DFT results

Q: What does EAM (force field) give for Ni$_{9}$PtFe$_{2}$ (Cmmm, orthorhombic)?
A: The Hill shear modulus is 72.40 GPa, the VRH-averaged elastic modulus E is 191.4 GPa, the ν$_{H}$ is 0.322, the longitudinal sound velocity v$_{l}$ (polycrystalline) is 5.151 km/s, the speed of sound (shear waves, polycrystal) is 2.638 km/s and the Debye temperature Θ$_{D}$ from the average sound velocity is 394.3 K.

Q: What does EAM (force field) give for Cu$_{4}$CoTa (F-43m, cubic)?
A: The Hill shear modulus is 57.91 GPa, the VRH-averaged elastic modulus E is 153.2 GPa, the C$_{11}$ is 207.3 GPa, the C$_{12}$ is 112.2 GPa, the C$_{44}$ is 66.08 GPa and the ν$_{H}$ is 0.323.